{"compound": "sulvanite-type Cu3NbS4", "system": "temperature: 300, bands: hse06, carriers: electrons, doping: 19", "method": "perturbation theory (r²SCAN)", "AMSET input high-frequency relative permittivity": 6.1}
{"compound": "rhombohedral RbScTe2", "space_group": "R-3m", "method": "perturbation theory (r²SCAN)", "AMSET input high-frequency relative permittivity": 7.0}
{"compound": "defect chalcopyrite ZnIn2Te4", "system": "temperature: 300, bands: hse06, carriers: electrons, doping: 19", "method": "perturbation theory (r²SCAN)", "AMSET input high-frequency relative permittivity": 8.7}
{"compound": "orthorhombic CuBe2BS4", "space_group": "Pmn21", "method": "perturbation theory (r²SCAN)", "AMSET input high-frequency relative permittivity": 6.1}
{"compound": "rhombohedral Cs3Au3Bi2", "space_group": "R-3m", "method": "DFT-r2SCAN", "AMSET input high-frequency relative permittivity": 8.3, "deformation potential constant for holes [eV]": 0.7, "relative contribution of polar optical phonons to hole scattering in the pure crystal at 600 K [%]": 91}
{"compound": "rhombohedral Pb2TeI2", "space_group": "R-3m", "system": "temperature: 300, bands: hse06, carriers: holes, doping: 19", "method": "perturbation theory (r²SCAN)", "AMSET input high-frequency relative permittivity": 8.8}
{"compound": "defect chalcopyrite ZnGa2Te4", "space_group": "I-4", "system": "temperature: 300, bands: hse06, carriers: holes, doping: 19", "method": "perturbation theory (r²SCAN)", "AMSET input high-frequency relative permittivity": 8.9}
{"compound": "rhombohedral RbKSn2O3", "space_group": "R-3m", "system": "temperature: 300, carriers: holes, doping: 19", "method": "DFT-r2SCAN", "AMSET input high-frequency relative permittivity": 4.6, "effective polar phonon energy [meV]": 17, "longitudinal elastic constant supplied to AMSET [GPa]": 62}
{"compound": "monoclinic InSCl", "space_group": "P21/m", "system": "temperature: 300, bands: hse06, carriers: electrons, doping: 19", "method": "perturbation theory (r²SCAN)", "AMSET input high-frequency relative permittivity": 4.5}
{"compound": "rhombohedral TlErTe2", "space_group": "R-3m", "system": "temperature: 600, carriers: holes, doping: 19", "method": "perturbation theory (PBEsol)", "AMSET input high-frequency relative permittivity": 10.8}
{"compound": "tetragonal La2O2Te", "space_group": "I4/mmm", "system": "temperature: 300, carriers: holes, doping: 19", "method": "DFT-r2SCAN", "AMSET input high-frequency relative permittivity": 6.2, "relative permittivity εr (static, AMSET input)": 21.4, "effective polar phonon energy [meV]": 33, "longitudinal elastic constant supplied to AMSET [GPa]": 120}
{"compound": "NbHS2", "space_group": "P63/mmc", "system": "temperature: 300, bands: hse06, carriers: holes, doping: 19", "method": "perturbation theory (r²SCAN)", "AMSET input high-frequency relative permittivity": 9.2}
{"compound": "demicheleite-(Cl) (BiSCl)", "system": "temperature: 300, bands: hse06, carriers: electrons, doping: 19", "method": "perturbation theory (r²SCAN)", "AMSET input high-frequency relative permittivity": 6.6}
{"compound": "rhombohedral NaScS2", "space_group": "R-3m", "system": "temperature: 300, bands: hse06, carriers: holes, doping: 19", "method": "perturbation theory (r²SCAN)", "AMSET input high-frequency relative permittivity": 5.5}
{"compound": "rhombohedral LiNbCl6", "space_group": "R-3", "system": "temperature: 300, bands: hse06, carriers: holes, doping: 19", "method": "perturbation theory (r²SCAN)", "AMSET input high-frequency relative permittivity": 4.1}
{"compound": "3R-ZrCl2", "space_group": "R3m", "system": "temperature: 600, carriers: holes, doping: 20", "method": "DFT-r2SCAN", "AMSET input high-frequency relative permittivity": 8.8}
{"compound": "orthorhombic ErTeI", "space_group": "Pmmn", "system": "temperature: 300, carriers: holes, doping: 19", "method": "perturbation theory (PBEsol)", "AMSET input high-frequency relative permittivity": 6.7}
{"compound": "tetragonal SrCu2O2", "space_group": "I41/amd", "system": "temperature: 300, bands: hse06, carriers: holes, doping: 19", "method": "perturbation theory (r²SCAN)", "AMSET input high-frequency relative permittivity": 5.6}
{"compound": "sulvanite-type Cu3NbSe4", "method": "perturbation theory (r²SCAN)", "AMSET input high-frequency relative permittivity": 6.9}
{"compound": "monoclinic RbCuPdTe5", "space_group": "P21/m", "system": "temperature: 300, bands: hse06, carriers: electrons, doping: 19", "method": "perturbation theory (r²SCAN)", "AMSET input high-frequency relative permittivity": 10.0}
{"compound": "trigonal ZrSeS", "space_group": "P3m1", "system": "temperature: 300, bands: hse06, carriers: electrons, doping: 19", "method": "perturbation theory (r²SCAN)", "AMSET input high-frequency relative permittivity": 9.5}
{"compound": "tetragonal Li2CdGeTe4", "space_group": "I-42m", "method": "perturbation theory (r²SCAN)", "AMSET input high-frequency relative permittivity": 7.3}
{"compound": "tetragonal BePdS2", "space_group": "P42/mmc", "system": "temperature: 300, bands: hse06, carriers: holes, doping: 19", "method": "perturbation theory (r²SCAN)", "AMSET input high-frequency relative permittivity": 9.4}
{"compound": "cubic Cu3TaPdTe4", "space_group": "P-43m", "system": "temperature: 300, bands: hse06, carriers: holes, doping: 19", "method": "perturbation theory (r²SCAN)", "AMSET input high-frequency relative permittivity": 12.3}
{"compound": "orthorhombic Li6BeO4", "space_group": "Cmcm", "system": "temperature: 300, bands: hse06, carriers: holes, doping: 19", "method": "perturbation theory (r²SCAN)", "AMSET input high-frequency relative permittivity": 2.7}
{"compound": "rhombohedral Bi2GeTe4", "space_group": "R-3m", "system": "temperature: 600, bands: hse06, carriers: holes, doping: 19", "method": "perturbation theory (r²SCAN)", "AMSET input high-frequency relative permittivity": 29.5}
{"compound": "YHTe", "space_group": "P-6m2", "system": "temperature: 300, bands: hse06, carriers: electrons, doping: 19", "method": "perturbation theory (r²SCAN)", "AMSET input high-frequency relative permittivity": 9.5}
{"compound": "Cs3Nb2Cl15", "space_group": "P-1", "system": "temperature: 300, bands: hse06, carriers: holes, doping: 19", "method": "perturbation theory (r²SCAN)", "AMSET input high-frequency relative permittivity": 3.3}
{"compound": "GeSeS", "space_group": "Cc", "system": "temperature: 300, bands: hse06, carriers: holes, doping: 19", "method": "perturbation theory (r²SCAN)", "AMSET input high-frequency relative permittivity": 5.9}
{"compound": "Li2Ca2Se3", "space_group": "R-3m", "system": "temperature: 300, bands: hse06, carriers: holes, doping: 19", "method": "perturbation theory (r²SCAN)", "AMSET input high-frequency relative permittivity": 4.7}
{"compound": "monoclinic MgZn5O6", "space_group": "Cm", "system": "temperature: 300, bands: hse06, carriers: electrons, doping: 19", "method": "perturbation theory (r²SCAN)", "AMSET input high-frequency relative permittivity": 4.1}
{"compound": "BeP2N4", "space_group": "Fd-3m", "system": "temperature: 300, bands: hse06, carriers: electrons, doping: 19", "method": "perturbation theory (r²SCAN)", "AMSET input high-frequency relative permittivity": 5.0}